We ran r2SCAN meta-GGA on Sc2RuZn3 intermetallic (P63/mmc) and found that its bandwidth of hyperbolic dispersion is 0.00 eV and its average interband dielectric loss factor ε″ over the 800–2500 nm band is 36.

When Ta4GeC2As (P-6m2) is calculated with r2SCAN meta-GGA, the bandwidth of hyperbolic dispersion is 0.00 eV and the average interband dielectric loss factor ε″ over the 800–2500 nm band is 33.